We ran PBE0-D3(BJ)//ωB97X-D3(BJ) on the gas-phase ion-pair formation e⁻ + Sb(CF3)Cl2 → Sb(CF3)Cl⁺ + Cl⁻ + e⁻ (remark: not checked against measurements) and found that its thermodynamic energy threshold E_thr at 0 K is 8.54 eV.
We ran B2GP-PLYP-D3(BJ)//ωB97X-D3(BJ) on the gas-phase dissociative ionization e⁻ + GaMe(OEt) → GaMe⁺ + OEt + 2 e⁻ (remark: not checked against measurements; a structure keeps a stray imaginary mode) and found that its thermodynamic energy threshold E_thr at 0 K is 10.13 eV.
When the gas-phase dissociative ionization e⁻ + TiMeF2 → TiF2 + CH3⁺ + 2 e⁻ is calculated with PBE0-D3(BJ)//ωB97X-D3(BJ) (remark: not checked against measurements), the thermodynamic energy threshold E_thr at 0 K is 12.71 eV.
When the gas-phase dissociative ionization e⁻ + SiMe2Cl2 → SiMeCl2⁺ + CH3 + 2 e⁻ is calculated with CCSD(T)//ωB97X-D3(BJ) (remark: not checked against measurements), the thermodynamic energy threshold E_thr at 0 K is 11.25 eV.
We ran ωB97M-V//ωB97X-D3(BJ) on the gas-phase ion-pair formation e⁻ + CNMe → CN⁻ + CH3⁺ + e⁻ (parent molecule: methyl isocyanide) (remark: not checked against measurements) and found that its thermodynamic energy threshold E_thr at 0 K is 10.11 eV.
We ran ωB97M-V//ωB97X-D3(BJ) on the gas-phase dissociative electron attachment e⁻ + Zn(NEt2)2 → Zn(NEt2) + NEt2⁻ (remark: not checked against measurements) and found that its thermodynamic energy threshold E_thr at 0 K is 2.49 eV.
When the gas-phase ion-pair formation e⁻ + Hf(NMe2)2(OH)2 → Hf(NMe2)2(OH)⁺ + OH⁻ + e⁻ is calculated with ωB97M-V//ωB97X-D3(BJ) (remark: not checked against measurements), the thermodynamic energy threshold E_thr at 0 K is 9.61 eV.
We ran ωB97M-V//ωB97X-D3(BJ) on the gas-phase dissociative electron attachment e⁻ + RhCl(PF3)2 → Rh(PF3)2 + Cl⁻ (remark: not checked against measurements) and found that its thermodynamic energy threshold E_thr at 0 K is 0.06 eV.
We ran ωB97M-V//ωB97X-D3(BJ) on the gas-phase electron-impact dissociative ionization GeBr3 + e⁻ → Br⁺ + GeBr2 + 2e⁻ (remark: not checked against measurements) and found that its thermodynamic energy threshold E_thr at 0 K is 13.09 eV.
We ran CCSD(T)//ωB97X-D3(BJ) on the gas-phase ion-pair formation e⁻ + Si(NMe2) → Si⁺ + NMe2⁻ + e⁻ (remark: not checked against measurements) and found that its thermodynamic energy threshold E_thr at 0 K is 11.55 eV.
We ran CCSD(T)//ωB97X-D3(BJ) on the gas-phase dissociative ionization e⁻ + MoO(OEt) → MoO⁺ + OEt + 2 e⁻ (remark: not checked against measurements; some of this molecule's thresholds have a large triples correction; a ground state's spin is unsure; a structure keeps a stray imaginary mode) and found that its thermodynamic energy threshold E_thr at 0 K is 12.05 eV.
We ran CCSD(T)//ωB97X-D3(BJ) on F⁻ production by DEA to gas-phase RuF3(NH2) with RuF2(NH2) as the neutral fragment (remark: not checked against measurements; a ground state's spin is unsure) and found that its thermodynamic energy threshold E_thr at 0 K is 0.21 eV.
When the electron-impact fragmentation of MnCl(CO)5 gas into the cation Mn(CO)5⁺ and the atomic anion Cl⁻ is calculated with r2SCAN-D4//ωB97X-D3(BJ) (remark: not checked against measurements), the thermodynamic energy threshold E_thr at 0 K is 7.39 eV.
When the gas-phase dissociative ionization e⁻ + Nb(NtBu)Br → Nb(NtBu) + Br⁺ + 2 e⁻ is calculated with B2GP-PLYP-D3(BJ)//ωB97X-D3(BJ) (remark: not checked against measurements), the thermodynamic energy threshold E_thr at 0 K is 15.90 eV.
When the gas-phase dissociative electron attachment e⁻ + Zr(NMe2)(OH) → Zr(NMe2)⁻ + OH is calculated with ωB97M-V//ωB97X-D3(BJ) (remark: not checked against measurements; a ground state's spin is unsure; spin-contaminated), the thermodynamic energy threshold E_thr at 0 K is 5.01 eV.
When the gas-phase ion-pair formation e⁻ + BCl2(NEt2) → BCl(NEt2)⁺ + Cl⁻ + e⁻ is calculated with r2SCAN-D4//ωB97X-D3(BJ) (remark: not checked against measurements), the thermodynamic energy threshold E_thr at 0 K is 7.67 eV.
When the EI fragmentation Ir(C2H4)(CO) + e⁻ → [C2H4]⁺ + Ir(CO) + 2e⁻ (gas phase) is calculated with ωB97M-V//ωB97X-D3(BJ) (remark: not checked against measurements), the thermodynamic energy threshold E_thr at 0 K is 11.90 eV.
We ran PBE0-D3(BJ)//ωB97X-D3(BJ) on electron-impact cracking of Y(NH2)3 gas to Y(NH2)2⁺ + NH2 + 2e⁻ (remark: not checked against measurements) and found that its thermodynamic energy threshold E_thr at 0 K is 9.49 eV.
We ran B2GP-PLYP-D3(BJ)//ωB97X-D3(BJ) on the gas-phase ion-pair formation e⁻ + SiHMe3 → SiMe3⁺ + H⁻ + e⁻ (remark: not checked against measurements) and found that its thermodynamic energy threshold E_thr at 0 K is 9.57 eV.
We ran CCSD(T)//ωB97X-D3(BJ) on the gas-phase dissociative ionization e⁻ + Te(iPr)Cl → Te(iPr)⁺ + Cl + 2 e⁻ (remark: not checked against measurements) and found that its thermodynamic energy threshold E_thr at 0 K is 10.73 eV.
We ran PBE0-D3(BJ)//ωB97X-D3(BJ) on I⁻ production by DEA to gas-phase GeCl2I with GeCl2 as the neutral fragment (remark: not checked against measurements) and found that its thermodynamic energy threshold E_thr at 0 K is -2.03 eV.
When the gas-phase dissociative electron attachment e⁻ + C2F5 → CF3CF⁻ + F (parent molecule: pentafluoroethyl radical) is calculated with ωB97M-V//ωB97X-D3(BJ) (remark: not checked against measurements), the thermodynamic energy threshold E_thr at 0 K is 2.92 eV.
When the gas-phase electron–ZrOBr collision process yielding the ZrBr⁺ fragment ion, a neutral O atom and 2 free electrons is calculated with CCSD(T)//ωB97X-D3(BJ) (remark: not checked against measurements; some of this molecule's thresholds have a large triples correction), the thermodynamic energy threshold E_thr at 0 K is 14.53 eV.
When the gas-phase dissociative electron attachment e⁻ + Si(OMe)3(OAc) → Si(OMe)3⁻ + OAc is calculated with ωB97M-V//ωB97X-D3(BJ) (remark: not checked against measurements), the thermodynamic energy threshold E_thr at 0 K is 4.02 eV.